Simulation summary

compound  symmetry  theory  remark  electron effective mass [mₑ]
Y4TeSe3At4  Cm  HSE06+D3(BJ)  doubtful  0.75
Bi2CaBa2  P-3m1  DFT-r2SCAN  -  0.13
Zn2Mg3Se5  R-3m  DFT-PBEsol  -  0.23
Ba3SrAu2O4Cl2  Cm  DFT-PBEsol  doubtful  0.66
B3N2P  Imm2  SCAN+rVV10  -  0.33
CdIn2Te2Se2  C2  r²SCAN+D3(BJ)  -  0.14
BeSiBiSb  Cc  SCAN+rVV10  doubtful  0.29
Cu2SnSiS4  I-42m  HISS  -  0.54